## Y4Zr3O12 [P-1]
r²SCAN results
shear modulus: 81 GPa
Young's modulus: 210 GPa

## Bi4CuIr7Se8SnTe3 [R3, rhombohedral]
r²SCAN results
shear modulus: 69 GPa
Young's modulus: 173 GPa

## RbTe2 [I4/mmm, tetragonal]
r²SCAN results
least plasma energy over polarisations: 0.27 eV
ratio of the second-greatest to the greatest of the three principal plasma energies: 1
share of sunlight that a flat surface absorbs: 32 %
transmittance of daylight through a film 10 nm thick: 82 %
plasmonic quality −ε1/ε2 at 633 nm: 11.12
reflectance at 633 nm: 68 %

## Ga3InN4 [P-43m, cubic]
r²SCAN with the gap of HSE06, with independent particles results
film's extinction coefficient k at 365 nm: 0.32
film's refractive index n at 365 nm: 2.49

## corundum-type Mg4Nb2O9
HSE06 results
calculated least direct gap: 5.38 eV
calculated band gap with spin-orbit coupling: 5.36 eV
density: 4.41 g/cm³
energy above competing phases: -21 meV/atom

## CaN2Nb [R-3m, rhombohedral], double counting: following, bands: r2scan, kelvin: 600, wavelength: 633
r²SCAN+DMFT at 600 K with no U on the anions, paramagnetic, from the conductivity under 0.5 eV results
plasma energy of the conductivity under 0.5 eV by DMFT: 4.59 eV

## Ge2Si [Cmcm]
HSE06 results
calculated band gap: 0.68 eV

## LiRbSi2Te3 [R3c, rhombohedral]
r²SCAN results
magnetic moment: 0.00 μB/atom

## HfTi2O [Cmmm]
r²SCAN results
magnetic moment: 0.00 μB/atom

## K(BF4)Xe2 [I-4]
HSE06 results
calculated least direct gap: 7.79 eV
calculated band gap with spin-orbit coupling: 7.35 eV

## N6Ta2Ti2W [C2/m, monoclinic]
PBEsol results
density: 10.64 g/cm³
energy above competing phases: 36 meV/atom
states at Fermi level: 0.15 per eV per atom

## C5Ti6 [C2/m, monoclinic]
r²SCAN results
plasma energy in r2SCAN: 3.46 eV
resistivity at 300 K of a square wire 8 nm wide in r2SCAN: 28.6 μΩ cm
phonon-limited resistivity at 77 K by Ziman's formula in r2SCAN: 0.55 μΩ cm
Drude lifetime of the electrons at 300 K in r2SCAN: 25.2 fs
rise of the phonon-limited resistivity with temperature at 300 K in r2SCAN: 0.543 % per K
ratio of the highest to the lowest resistivity by direction in r2SCAN: 1.35

## InMgRh [I4mm, tetragonal]
r²SCAN results
volume: 17.3 Å³/atom

## GeIn3O6 [Cmc21, orthorhombic]
r²SCAN results
magnetic moment: 0.00 μB/atom

## Bi4Pb7Se13 [C2/m, monoclinic]
AMSET without the carriers' screening of phonons (r²SCAN's bands fitted to HSE06's, with spin-orbit coupling) results
mobility with 10¹⁹ electrons per cm³ at 600 K by AMSET: 64 cm²/(V s)

## In6Se4Te11 [Cm, monoclinic]
MPB, on r²SCAN+rVV10 with the gap of HSE06 results
least pitch of two waveguides at 1550 nm: 905 nm